First-principles data

formula, space group, system, method, result
GdTeSe2O, P4/nmm, [100]–[001] shear strain: +2.4%, DFT-PBEsol, electronic density of states near the Fermi level (within about 0.2 eV) 0.141 states/eV per atom; spin polarization near EF 0.44 %; largest local magnetic moment (spin contribution) 6.854 Bohr magnetons; ΔE vs. the undeformed cell 0.684 meV per atom; shear stress 0.428 GPa
ordered Mo0.5W0.5Rh2Cu, Cmmm, -, DFT-r2SCAN, average distance between Mo and its 12 nearest neighbours 2.683 Å